## Ta9AsTe17 [Cm]
r2SCAN+D3(BJ) results
cell parameter a: 15.07 angstrom
unit cell dimension b: 10.88 angstrom
unit-cell parameter c: 9.401 angstrom

## intermetallic ScHfMo4 [F-43m], W atom occupying a Mo lattice site (W_{Mo}), 1 in every 16 substituted
r2SCAN results
cell parameter a: 7.559 angstrom
average distance from the dopant site to its 6 nearest neighbors: 2.678 angstrom
relative change in volume per atom: 0.102 %